Calculated properties

crystal, space group, case, theory, remark, result
the product complex of the gas-phase ligand exchange Cu(acac)2 + BCl3 → Cu(acac)Cl + BCl2OC(CH3)(CHC(CH3)(O)), -, doublet; acac: acetylacetonate, ωB97X-D3(BJ), -, B-O bond distance (bond that forms during the reaction) 1.47 Å; MBO of the B–O bond that forms in the reaction 1.92
O absorbed interstitially just beneath the Ti5Si3(0001) surface with Si/Ti termination, -, "O coverage 10.4 atoms/nm² (5 per cell), most weakly bound atom at its most stable subsurface site within 2.15 Å of the surface, the rest staying adsorbed", rev-vdW-DF2, -, lowest of the three O normal-mode frequencies in a rigid host 382 cm-1; middle of three vibrational eigenfrequencies with only the O atom free to move 414 cm-1; highest of the three vibrational frequencies of O (host atoms fixed) 453 cm-1
amorphous InZnO_x (In/Zn = 1/5), -, "Zn atom (bonded to 3 O; to 4 O without the defect; 2.51 Å from the defect) at an O vacancy (charge 0; the missing O was bonded to 1 In and 3 Zn; nearest metals In at 2.1 Å, Zn at 2.2 Å, Zn at 2.5 Å, Zn at 2.7 Å and Zn at 3.1 Å)", r2SCAN meta-GGA, such values missed their lab check; a learned potential made the glass; it may ionize in a larger cell, zinc-67 quadrupolar coupling C_Q 54.7 MHz; asymmetry ηQ of the quadrupole coupling tensor 0.10
6-atom Zn cluster on β-Si3N4(10-10) with 4.5 NH2 and 4.5 NH per nm², -, "lowest-energy isomer identified, without surface reaction", r²SCAN+rVV10, this method missed its lab check; a lower structure may have been missed, cluster binding energy per atom vs. separated adatoms on the surface (positive = bound) 0.44 eV; dissociation energy for loss of one atom as an isolated adatom 0.50 eV; energy per atom relative to the bulk metal 1.00 eV; mean adsorption energy per atom relative to free atoms (positive = exothermic) 0.68 eV; ΔE of fission into supported clusters of size 4 and 2 0.72 eV; ΔE of fission into supported clusters of size 3 and 3 1.08 eV
zincite (zinc monoxide), -, "vacancy–silver defect pair (V(Zn)–Ag(Zn)), charge +1, spin 1, about C1 symmetry, nucleus: Ag with 4 O at 1.89 to 2.25 Å, part of the defect, 4.67 Å from the atom with the most spin", PBEsol on HSE06 geometries, transition-metal guests' couplings missed their lab check; the ground state is unsure, isotropic component of the silver-107 hyperfine tensor 4.80 MHz; b(¹⁰⁷Ag) (A∥ = a + 2b) 0.09 MHz
"rearranged form of fluorinated α-Al2O3(1-102), with terminal F and bridging F, after adsorbing 1.6 HF per nm²", -, simulation cell with a 1.22 nm² cross-section parallel to the surface, r²SCAN+rVV10, "a rebuilt layer, which a real surface needn't reach", "ΔV_vac relative to the unmodified surface, referenced to the bulk-like potential in the slab interior 0.67 eV"
gaseous GaH(OH), -, name: hydrido(hydroxo)gallium, binary-encounter-Bethe (BEB) theory on G0W0 levels//ωB97X-D3(BJ), not checked against measurements, total electron-impact ionization cross section at 10 eV 0.190 Å²; total electron-impact ionization cross section at 12 eV 0.432 Å²; total electron-impact ionization cross section at 15 eV 1.14 Å²; total electron-impact ionization cross section at 20 eV 2.35 Å²; total electron-impact ionization cross section at 30 eV 3.95 Å²; total electron-impact ionization cross section at 50 eV 5.40 Å²
formation of 2 SiH3* from Si2H6* on Mo(321) at a precoverage of 3.0 (CH3)3CN nm⁻², -, 1.67 nm² of surface per periodic cell, optB88-vdW//rev-vdW-DF2, "the same calculation in rev-vdW-DF2 missed its lab check on clean surfaces' barriers; the layer has a lower arrangement that the search missed; the layer rearranges into a higher form than its reference, and a lower one may exist; the search may have missed a lower arrangement of the layer; the path may rise further; only an estimate, as no saddle converged; further bonds break past the saddle", "reverse barrier height, Eb,rev, from products at infinite separation on the surface 3.33 eV; energy of the activated complex relative to the reactant in the gas phase -1.59 eV"
rutile tin(IV) oxide, -, "mercury on the tin site, charge +1, spin 1/2, about C2h symmetry, nucleus: Sn with 6 O at 2.04 to 2.13 Å, 3.88 Å from the atom with the most spin, mean of 2 alike", r²SCAN on HSE06 geometries, -, atomic spin population (Voronoi partitioning) 0.000 electrons
"(2×2)-O/Ru(0001) (0.25 ML, hcp hollow)", -, "C atom (bonded to 3 H and C) of intact adsorbed BuPO3H2, coverage 0.57 × 10¹⁴ cm⁻²", r²SCAN ΔSCF on r²SCAN+rVV10 geometries, not checked against measurements, "core-level C 1s binding-energy shift (relative to C bonded to 3 H and C in gaseous BuPO3H2, after adding the adsorbate-free surface's work function) -1.27 eV; initial-state part of the C 1s shift (relative to C bonded to 3 H and C in gaseous BuPO3H2, after adding the adsorbate-free surface's work function) 0.45 eV; final-state (screening) part of the C 1s shift (relative to C bonded to 3 H and C in gaseous BuPO3H2, after adding the adsorbate-free surface's work function) -1.72 eV"
S replacing O near the interface of amorphous HfO2 on a single MoS2 layer, -, "site in the amorphous HfO2 film, 6.0 Å off interface 1, CN = 3 (Hf)", HSE06+D3(BJ), one site in one model; a metastable level; this method missed its lab check; includes rebonding, "vertical +1→0 CTL above the VBM of 1L MoS2 1.60 eV; lattice relaxation energy following the vertical +1 → 0 transition 1.17 eV; mass-weighted atomic displacement on charge capture or emission, ΔQ (+1/0) 5.5 amu^½ Å"
splitting of Ti(CH3)Cl3* into TiCl3* and CH3* on the aluminum-terminated (110) face of Al3Ti already carrying 17.9 adsorbed titanium atoms per square nanometer, -, 1.4 nm² of surface per periodic cell, rev-vdW-DF2, this method missed its lab check on clean surfaces' barriers; the saddle has no imaginary mode on a rigid slab; the surface itself rearranges, energy of the activated complex relative to the reactant in the gas phase -6.08 eV
oxygen vacancy (V_O) in amorphous indium tungsten oxide with In:W = 14:1, -, "averaged over 5 sites with 3 In neighbours around the O site, EF at the CBM, relative to ½O2", HSE06 hybrid DFT, "a learned potential made the glass; not checked against measurements; single trapped electrons weren't searched, and may be lower in hybrids; some of its traps are shallow in r2SCAN, and may ionise in a larger cell; at some sites another trap is over 1 eV lower", charged-state formation energy (q = 0) 2.96 eV
zinc-blende GaP, F-43m, "Ga on P's site, charge +1, spin 3/2, about Td symmetry, nucleus: P with 4 Ga at 2.34 to 2.37 Å, 3.88 Å from the atom with the most spin, mean of 12 alike", DD-PBE0 on HSE06 geometries, the ground state is unsure, atomic spin population (Voronoi partitioning) 0.060 electrons
tantalum(III) nitride, No. 187, "rhodium on the nitrogen site, element-rich limits at μi = μi(pure element) or where a vacancy formation energy reaches zero, other compounds neglected", r2SCAN meta-GGA, not checked against measurements, heat of solution of bulk rhodium at the Ta-rich limit 7.01 eV; heat of solution of bulk rhodium at the N-rich limit 9.66 eV
monoclinic HfO2(001) hydroxylated to 7.6 bridged OH groups/nm², -, "N atom (bonded to 3 H, and to Hf of the surface; donating an H bond to O) of intact adsorbed NH3, coverage 0.95 × 10¹⁴ cm⁻²", r²SCAN+rVV10, -, shortest N–H bond length 1.01 Å; longest N-H bond distance 1.02 Å; distance from adsorbate N to the bonded surface Hf atom 2.37 Å; H···O hydrogen-bond length (as donor) 2.23 Å; z − z(top heavy atom of the adsorbate-free surface) 1.0 Å
As-terminated In0.5Ga0.5As(001) capped with Al2O3, -, "As atom (bonded to 1 H at 1.52 Å, 1 Ga at 2.45 Å and 2 In at 2.60 to 2.61 Å; bonded to the added H; 9.4 Å into the In0.5Ga0.5As from the other interface) at As on Ga's site with added H (charge +1; 8.8 Å into the In0.5Ga0.5As from the interface) in a stack", HSE06 ΔSCF, atoms' shifts narrowly missed their lab check; one small model of the interface; the alloy is an ordered stand-in, As 3d binding energy shift referenced to the average in the interior of defect-free In0.5Ga0.5As 0.07 eV
amorphous Al3O3N, -, "reaction Al-N + HCl → Al-Cl + H-N of one molecule with one Al-N bond, at one 1.89 Å bond picked as typical, with the attacked Al bonded to 2 O and 2 N, and the leaving N to 4 Al at angles of 95°, 105° and 127° to the bond", r²SCAN+rVV10, this method missed its lab check on reaction energies; a learned potential made the glass; other bonds change too; the search is unsure in glasses with a metal; the molecule falls apart with no barrier, "ΔrE relative to the infinitely separated molecule and glass, negative if exoergic 1.87 eV"
H interstitial close to the Ge(001)/HfO2 interface, -, "3.8 Å into the amorphous HfO2 from interface 1, the upper (001) face of Ge against HfO2, bonded to 1 O at charge +1, bonded to 3 Hf at charge -1", HSE06 hybrid DFT, one site in one model; one charge is only metastable; includes a wider rearrangement of the stack; its rebonding leaves an atom further out short of a bond; its depth differs with its charge; this method missed its lab check, thermodynamic transition level ε(+1/-1) relative to the valence band maximum of amorphous HfO2 3.08 eV; conduction band minimum of amorphous HfO2 minus the (+1/-1) charge transition level 2.48 eV
amorphous GaZnO_x (Ga/Zn = 1/1), -, "Ga atom (with a share of the trapped electrons; neighbours O at 1.87, 1.88 and 2.03 Å; H at 1.99 Å; nearest metal Zn at 2.40 Å; 1.72 Å from the defect) at an O vacancy holding one H (charge -1; as H on metal; the missing O was bonded to 2 Ga and 1 Zn; nearest metals Ga at 1.7 Å, Ga at 2.0 Å, Zn at 2.2 Å, Ga at 3.6 Å and Ga at 3.6 Å)", LAK on r²SCAN geometries, such values missed their lab check; a learned potential made the glass; metals trap two of the electrons, gallium-71 quadrupolar coupling C_Q 20.9 MHz; asymmetry ηQ of the quadrupole coupling tensor 0.79
Si2Cl6 adsorbate on Si-terminated NiSi2(111) bearing 7.8 Cl atoms nm⁻², -, 1.15 nm² of surface per periodic cell, rev-vdW-DF2, -, q_Bader(ads) 0.01 e; work function shift upon adsorption -0.01 eV; maximum harmonic vibrational wavenumber of the adsorbate 584 cm-1
hexagonal lanthanum(III) oxide, No. 164, copper on the lanthanum site, DD-RSH-CAM, this method missed its lab check on levels, emission bandwidth at room temperature for hole capture by a center of charge -2 0.75 eV
HfZrO4, Pc, "Ti on Hf's site next to Y on Hf's site, polar orthorhombic phase, Hf and Zr in alternate (001) planes, charge -1", r2SCAN meta-GGA, "such values missed their lab check, which had only other elements", "ΔEB(Zr 3d) w.r.t. perfect bulk (initial-state approx., 1 atom, 3.4 Å from defect center) -0.37 eV"
gaseous RuO(OOH)F3, -, -, ωB97M-V//ωB97X-D3(BJ), -, spin-splitting energy E(S = 1) − E(S = 0) 19.4 kJ mol⁻¹